Calculated properties

formula  symmetry  theory  computed band gap [eV]
hexagonal WNiP  P6̄2m, no. 189  LDA  0.00
Hf2Pt2AlSb  I-42d  HSE06  1.37
monoclinic ordered Cu₂Si₀.₅Ge₀.₅Se₃  Cm, no. 8  AK13  0.64
orthorhombic MgGa₂SnN₄  Pmm2, no. 25  PBEsol+D3  0.53